TaSe2H [R3m] / rev-vdW-DF2 / elastic constant C13 10.12 GPa / elastic constant C33 41.78 GPa / elastic constant C44 12.13 GPa / Poisson's ratio (Hill average) 0.234
ScInS2 (scandium indium sulfide) [No. 194] / N12 / elastic constant C13 27.03 GPa / elastic constant C33 114.8 GPa / elastic constant C44 24.15 GPa / Poisson's ratio (Hill average) 0.252 / longitudinal speed of sound in a polycrystal 4.606 km/s / transverse speed of sound in a polycrystal 2.653 km/s
TiCd2 [P6/mmm] / LDA / elastic constant C13 58.04 GPa / elastic constant C33 178.4 GPa / elastic constant C44 42.95 GPa / largest spin moment on one atom 0.000 μB / Poisson's ratio (Hill average) 0.296 / longitudinal speed of sound in a polycrystal 4.596 km/s
Sc-Ru-Ir compound Sc2RuIr [No. 123] / r2SCAN / elastic constant C13 107.3 GPa / elastic constant C33 285.1 GPa / elastic constant C44 67.24 GPa / Poisson's ratio (Hill average) 0.303 / longitudinal speed of sound in a polycrystal 5.264 km/s / transverse speed of sound in a polycrystal 2.800 km/s
Al2 Co3 Ge1 [No. 123] / HSEsol / elastic constant C13 123.1 GPa / elastic constant C33 288.0 GPa / elastic constant C44 102.1 GPa / largest spin moment on one atom 0.898 μB / Poisson's ratio (Hill average) 0.269 / longitudinal speed of sound in a polycrystal 6.464 km/s
Sc-Ru-Co compound Sc2RuCo [No. 123] / r2SCAN / elastic constant C13 82.51 GPa / elastic constant C33 252.3 GPa / elastic constant C44 56.25 GPa / Poisson's ratio (Hill average) 0.291 / longitudinal speed of sound in a polycrystal 5.888 km/s / transverse speed of sound in a polycrystal 3.195 km/s
La2YAlO6 (lanthanum yttrium aluminum oxide) [No. 148] / PBEsol / elastic constant C13 91.12 GPa / elastic constant C33 252.3 GPa / elastic constant C44 37.75 GPa / Poisson's ratio (Hill average) 0.354 / longitudinal speed of sound in a polycrystal 5.929 km/s / transverse speed of sound in a polycrystal 2.821 km/s
Ni-Cu-Zn-Al compound NiCuZnAl [No. 99] / PBEsol / elastic constant C13 139.0 GPa / elastic constant C33 168.6 GPa / elastic constant C44 111.1 GPa / Drude plasma energy (mean over directions) 7.535 eV / Drude plasma energy (in the basal plane) 7.530 eV / Drude plasma energy (along c) 7.544 eV
TlIrTe2 (thallium iridium telluride) [No. 164] / optB88-vdW / elastic constant C13 32.91 GPa / elastic constant C33 61.60 GPa / elastic constant C44 20.01 GPa / Poisson's ratio (Hill average) 0.307 / longitudinal speed of sound in a polycrystal 2.918 km/s / transverse speed of sound in a polycrystal 1.540 km/s
Mg2NBr [R-3m] / LDA / elastic constant C13 28.76 GPa / elastic constant C33 161.2 GPa / elastic constant C44 32.70 GPa / Poisson's ratio (Hill average) 0.235 / longitudinal speed of sound in a polycrystal 6.405 km/s / transverse speed of sound in a polycrystal 3.772 km/s
Na4SrP2 (sodium strontium phosphide) [No. 166] / PBEsol / elastic constant C13 15.54 GPa / elastic constant C33 49.54 GPa / elastic constant C44 17.61 GPa / Poisson's ratio (Hill average) 0.257 / longitudinal speed of sound in a polycrystal 4.822 km/s / transverse speed of sound in a polycrystal 2.757 km/s
LaMn2Ga2 [I4/mmm] / PBEsol (remark: not the ground state) / elastic constant C13 70.84 GPa / elastic constant C33 110.3 GPa / elastic constant C44 48.76 GPa / largest spin moment on one atom 2.642 μB / Poisson's ratio (Hill average) 0.332 / longitudinal speed of sound in a polycrystal 4.255 km/s
Ta2CuAl [I4/mmm] / HSE06 / elastic constant C13 134.8 GPa / elastic constant C33 219.0 GPa / elastic constant C44 136.5 GPa / Poisson's ratio (Hill average) 0.314
In2PdNi [P4/mmm] / HSE06 / elastic constant C13 113.9 GPa / elastic constant C33 167.9 GPa / elastic constant C44 65.96 GPa / Poisson's ratio (Hill average) 0.352 / longitudinal speed of sound in a polycrystal 4.337 km/s / transverse speed of sound in a polycrystal 2.070 km/s
W-Ru-Ni compound W2RuNi [No. 123] / PBEsol / elastic constant C13 223.7 GPa / elastic constant C33 469.1 GPa / elastic constant C44 182.8 GPa / Drude plasma energy (mean over directions) 5.947 eV / Drude plasma energy (in the basal plane) 6.074 eV / Drude plasma energy (along c) 5.685 eV
Ge1 Ru2 Zn1 [No. 123] / PBEsol / elastic constant C13 163.2 GPa / elastic constant C33 300.4 GPa / elastic constant C44 110.3 GPa / Drude plasma energy (mean over directions) 6.859 eV / Drude plasma energy (in the basal plane) 6.970 eV / Drude plasma energy (along c) 6.630 eV
MgP2 (magnesium phosphide) [No. 98] / r2SCAN / elastic constant C13 34.14 GPa / elastic constant C33 108.0 GPa / elastic constant C44 33.40 GPa / Poisson's ratio (Hill average) 0.286
Cr2Tl [I4/mmm] / PBEsol / elastic constant C13 141.7 GPa / elastic constant C33 181.2 GPa / elastic constant C44 82.63 GPa / Poisson's ratio (Hill average) 0.316 / longitudinal speed of sound in a polycrystal 4.740 km/s / transverse speed of sound in a polycrystal 2.459 km/s
Na2CdSnTe4 [I-4] / PBEsol / elastic constant C13 18.67 GPa / elastic constant C33 16.30 GPa / elastic constant C44 8.04 GPa / Poisson's ratio (Hill average) 0.392 / longitudinal speed of sound in a polycrystal 2.369 km/s / transverse speed of sound in a polycrystal 1.000 km/s
Cs2NaTaSe4 (cesium sodium tantalum selenide) [No. 121] / vdW-DF3-opt1 / elastic constant C13 5.31 GPa / elastic constant C33 44.80 GPa / elastic constant C44 3.12 GPa / Poisson's ratio (Hill average) 0.338
TiCu2Ge (titanium copper germanide) [No. 123] / HSE06 / elastic constant C13 87.04 GPa / elastic constant C33 160.5 GPa / elastic constant C44 64.34 GPa / Poisson's ratio (Hill average) 0.311 / longitudinal speed of sound in a polycrystal 5.269 km/s / transverse speed of sound in a polycrystal 2.761 km/s
Co2Al3 [I4/mmm] / PBEsol / elastic constant C13 124.3 GPa / elastic constant C33 207.7 GPa / elastic constant C44 130.8 GPa / largest spin moment on one atom 0.563 μB / Poisson's ratio (Hill average) 0.270 / longitudinal speed of sound in a polycrystal 7.131 km/s
Ge1 Na1 P1 [No. 160] / vdW-DF / elastic constant C13 15.33 GPa / elastic constant C33 58.54 GPa / elastic constant C44 14.90 GPa / Poisson's ratio (Hill average) 0.223 / longitudinal speed of sound in a polycrystal 4.707 km/s / transverse speed of sound in a polycrystal 2.810 km/s
Au2 Co4 Mg1 Mn1 N2 [No. 139] / PBEsol / elastic constant C13 115.0 GPa / elastic constant C33 307.3 GPa / elastic constant C44 67.16 GPa / largest spin moment on one atom 2.614 μB / Poisson's ratio (Hill average) 0.309 / longitudinal speed of sound in a polycrystal 5.408 km/s
PtRhAl2 [I4/mmm] / PBEsol / elastic constant C13 178.3 GPa / elastic constant C33 261.2 GPa / elastic constant C44 103.0 GPa / Drude plasma energy (mean over directions) 6.774 eV / Drude plasma energy (in the basal plane) 5.292 eV / Drude plasma energy (along c) 9.036 eV
K4GaI5 (potassium gallium iodide) [No. 79] / PBEsol / elastic constant C13 3.43 GPa / elastic constant C33 27.41 GPa / elastic constant C44 3.31 GPa / Poisson's ratio (Hill average) 0.289 / longitudinal speed of sound in a polycrystal 2.453 km/s / transverse speed of sound in a polycrystal 1.336 km/s
Al6 As3 Ga1 P4 [No. 160] / r2SCAN / elastic constant C13 40.94 GPa / elastic constant C33 168.9 GPa / elastic constant C44 43.31 GPa / Poisson's ratio (Hill average) 0.253 / Vickers hardness (empirical estimate) 7.436 GPa / longitudinal speed of sound in a polycrystal 6.822 km/s
As2 In4 P1 Sb1 [No. 115] / HSE06 / elastic constant C13 43.29 GPa / elastic constant C33 81.26 GPa / elastic constant C44 37.17 GPa / Poisson's ratio (Hill average) 0.281 / Vickers hardness (empirical estimate) 4.379 GPa / longitudinal speed of sound in a polycrystal 4.196 km/s
Mg2Y [I4/mmm] / HSE06 / elastic constant C13 35.60 GPa / elastic constant C33 50.16 GPa / elastic constant C44 43.61 GPa / Poisson's ratio (Hill average) 0.252 / longitudinal speed of sound in a polycrystal 4.943 km/s / transverse speed of sound in a polycrystal 2.845 km/s
CsKNaSb [P-3m1] / PBEsol / elastic constant C13 6.97 GPa / elastic constant C33 17.98 GPa / elastic constant C44 8.16 GPa / Poisson's ratio (Hill average) 0.230 / longitudinal speed of sound in a polycrystal 2.732 km/s / transverse speed of sound in a polycrystal 1.619 km/s
O1 S1 Zn2 [No. 122] / PBEsol / elastic constant C13 95.52 GPa / elastic constant C33 138.0 GPa / elastic constant C44 57.64 GPa / Poisson's ratio (Hill average) 0.348 / longitudinal speed of sound in a polycrystal 5.629 km/s / transverse speed of sound in a polycrystal 2.716 km/s
Al2CTe [P-4m2] / PBEsol / elastic constant C13 67.44 GPa / elastic constant C33 141.1 GPa / elastic constant C44 46.12 GPa / Poisson's ratio (Hill average) 0.315 / longitudinal speed of sound in a polycrystal 5.795 km/s / transverse speed of sound in a polycrystal 3.011 km/s